The reaction GeH4(g) → GeH3* + H* (dissociative adsorption; GeH3 goes to the Ge atom and H to the Si atom) at the two atoms of one dimer (bare Si and bare Ge) on clean Si0.75Ge0.25(001)-2×1, strained to the lattice of Si (−1.0%) (2.36 nm² cell) was studied in transition-state theory on r2SCAN+rVV10 (remark: this method missed its lab check on barriers; one random arrangement of the alloy; other bonds change too), where its log10 of the rate of crossing the barrier in s⁻¹ (from the gas at 1 Torr, per free site, 400 °C) equals 3.3, its log10 of the rate of crossing the barrier in s⁻¹ (from the gas at 1 Torr, per free site, 600 °C) equals 3.3, its log10 of the rate of crossing the barrier in s⁻¹ (from the gas at 1 Torr, per free site, 800 °C) equals 3.4, its log10 of the rate of crossing the barrier in s⁻¹ (from the gas at 1 Torr, per free site, 1000 °C) equals 3.5, its log10 of the rate constant of crossing the barrier in s⁻¹ (from the adsorbed state, 400 °C) equals 9.6 and its log10 of the rate constant of crossing the barrier in s⁻¹ (from the adsorbed state, 600 °C) equals 10.3.
the gas-phase ion-pair formation e⁻ + ZnEt → Zn⁺ + C2H5⁻ + e⁻ was studied in ωB97M-V//ωB97X-D3(BJ) (remark: not checked against measurements), where its thermochemical threshold energy at 0 K equals 10.09 eV.
SiCl adsorbed on Ni/Si-terminated NiSi(111) precovered with 13.0 Si per nm² (1.16 nm² cell) was studied in optB88-vdW//rev-vdW-DF2 (remark: the same calculation in rev-vdW-DF2 missed its lab check on clean surfaces), where its formation energy (against SiH4(g), HCl(g) and H2(g)) equals -1.16 eV and its change in adsorption energy from the clean surface (positive if weaker) equals 0.61 eV.
gaseous CH2Cl2 (name: dichloromethane) was studied in ωB97X-D3(BJ), where its zero-point energy equals 0.813 eV, its lowest harmonic wavenumber equals 290 cm-1 and its highest harmonic wavenumber equals 3224 cm-1.
the conversion of MoNCl* and H* to MoN* and HCl* on the mixed Mo–N termination of β-Mo<sub>2</sub>N(001) was studied in optB88-vdW//rev-vdW-DF2 (remark: the same calculation in rev-vdW-DF2 missed its lab check; probably too high; only an estimate, as no saddle converged), where its activation barrier from the separately adsorbed reactants equals 4.14 eV.
Within HSE06-D3(BJ)//r2SCAN+rVV10, the reaction Si2H6(g) → Si2H5* + H* (dissociative adsorption; Si2H5 goes to the Ge atom and H to the Ga atom) at the two atoms of one dimer (bare Ge and bare Ga) on bare Ge(001)-2×1 surface (surface cell area 2.56 nm²) (remark: not checked against measurements) is found to have an adsorption energy before reaction (negative if bound) of -0.74 eV and a reaction energy (from the separated reactants to the product) of -1.36 eV.
acetic acid adsorbed on fluorinated β-Ga2O3(010), with 2.9 terminal F and 8.7 bridging F per nm² (adsorbed as the whole molecule, 0.73 per square nanometre) was studied in rev-vdW-DF2//r2SCAN+rVV10 (remark: not checked against measurements; the surface is metastable, as it has a lower form), where its adsorption energy (negative if bound) equals -1.61 eV.
Within r2SCAN-D4//ωB97X-D3(BJ), the gas-phase dissociative ionization e⁻ + TaI5 → TaI4 + I⁺ + 2 e⁻ (remark: not checked against measurements; includes a large, rough spin-orbit shift) is found to have a thermochemical threshold energy at 0 K of 12.36 eV.